Q: What does rev-vdW-DF2 give for Cs7BiTe in Amm2, No. 38?
A: The theoretical density is 3.69 g/cm³ and the Fermi-level density of states is 0.403 per eV per atom.

Q: What does r2SCAN give for Ba2Pd2H in Amm2, No. 38?
A: The theoretical density is 6.65 g/cm³, the E_hull (compound itself excluded from the hull) is 111 meV/atom, the E_coh is 3.43 eV/atom and the Fermi-level density of states is 0.22 per eV per atom.